Computed values

Cr4 Sb1 Se8 (R-3m)
functional: r²SCAN
magnetisation: 0.43 T
spin polarisation at Fermi level: 89 %

Cl7 F1 Pu3 (Cm)
functional: r²SCAN+rVV10
magnetisation: 0.58 T
spin polarisation at Fermi level: 100 %

Cr1 O6 Pu1 Zn1 (P-31c)
functional: r²SCAN
magnetisation: 0.46 T

In1 La1 Y14 (Amm2)
functional: r²SCAN
magnetisation: 0.023 T
spin polarisation at Fermi level: 2 %